Simulation summary

When C on the O site complexed with Hf on the Zr site (CO–HfZr) in monoclinic ZrO2 (charge +4, at a 3-fold site of O, C1 symmetry, local vibrational mode: the 2nd highest of 3, an asymmetric O-C-O stretch) is calculated with PBEsol at r2SCAN's lattice (remark: its lab check passed, but had no case like this; the structure may be metastable in r2SCAN), the vibrational frequency in the harmonic approximation is 1187 1/cm.
We ran r2SCAN on C on the Al site complexed with La on the Al site (CAl–LaAl) in α-Al2O3 in R-3c, rhombohedral (charge 0, C1 symmetry, local vibrational mode: the 3rd highest of 3, mainly a stretch of O-C) (remark: its lab check passed, but had no case like this) and found that its vibrational frequency in the harmonic approximation is 951 1/cm, its harmonic vibrational wavenumber after ¹²C → ¹³C isotopic substitution of the defect's C is 942 1/cm and its ω_harm (¹⁶O→¹⁸O, one O at 1.44 Å from defect C) is 933 1/cm.